DFT results

Al3GaP4S12Se4 (space group P1) by DFT-PBEsol => calculated energy gap 1.76 eV
La2ZnIn (space group P4/mmm) by DFT-HSE06 (remark: doubtful: it includes the strain energy of another functional's geometry) => enthalpy of formation -0.49 eV per atom
Rb3TcO4 (space group I-42m) by DFT-HSE06 => enthalpy of formation -1.57 eV per atom
(110)-oriented HfTiTaPd surface (space group P4mm, tetragonal), slab thickness = 4.6 Å by DFT-PBEsol => WF 4.00 eV
CdNiF4 (space group Cmmm, orthorhombic) by DFT-PBEsol => Voigt–Reuss–Hill shear modulus 26.61 GPa, Hill-averaged Young's modulus 73.47 GPa, largest local spin magnetic moment μ_spin 1.674 μ_B, Poisson's ratio νH in the Hill approximation 0.381, longitudinal sound speed in the polycrystalline material 5.126 km/s, aggregate shear-wave velocity VS 2.250 km/s
TaNbSi, (110) thin film, thickness ≈ 9 Å, indexed as {112} in the underlying tetragonal cell, Hf substituted for the outermost Ta by DFT-PBEsol => mean NN distance 2.591 angstrom, z_max − z_min of the atomic positions 7.631 angstrom, minimum distance d_min from a substitution site to any atom in the rest of the slab 2.652 angstrom
Zn2SiO4 (zinc silicate) (space group I-42m, tetragonal), (100) facet, slab thickness = 4.7 Å by DFT-HSE06 => calculated minimum direct band gap 4.543 eV [expt.: bulk Zn2SiO4 (willemite, R-3): band gap = 5.4 eV]
LiH3Se2O6 (space group Pc, monoclinic), V(O)^{0} center (site 3 of 6), 48-atom supercell by DFT-HSE06 => calculated widest DOS gap near the Fermi level EF 4.623 eV, calculated energy separation between the highest filled and lowest empty states 4.623 eV [expt.: undoped LiH3Se2O6 (Pc): optical gap = 4.9 eV (single crystal, 293 K, optical absorption edge)]
HfZrTi2Nb4Ge4 (space group Amm2, orthorhombic) by DFT (LDA) (remark: doubtful: it includes the strain energy of another functional's geometry) => mixing energy relative to HfTiNb2Ge2 and ZrTiNb2Ge2 in the I4mm structure 0.089 meV per atom
cubic aluminum nitride (space group F-43m, cubic) by DFT-HSE06 => Voigt–Reuss–Hill shear modulus 130.1 GPa, Hill-averaged Young's modulus 324.0 GPa, elastic tensor component C11 307.1 GPa, elastic tensor component C12 164.5 GPa, elastic tensor component C44 194.4 GPa, Poisson's ratio νH in the Hill approximation 0.245 [expt.: AlN (P63mc): shear modulus = 130.8 GPa; AlN (hexagonal, P63mc): Young's modulus = 330 GPa, Poisson's ratio = 0.25 (ceramic)]
FeCo3Ga2 (space group P-3m1, trigonal), Mn(Fe) center, Mn doping level: 16.7% by DFT-PBEsol => density of states within about 0.4 eV of the Fermi energy 0.543 states/eV per atom, DOS spin polarization near EF 7.38 %, net magnetic moment of the simulation cell (spin only) 30.03 μ_B, largest local spin magnetic moment μ_spin 2.865 μ_B
KAgSe (space group P4/nmm), (100) surface, 4.4 Å film by DFT-HSE06 => E_vac − E_CBM 1.68 eV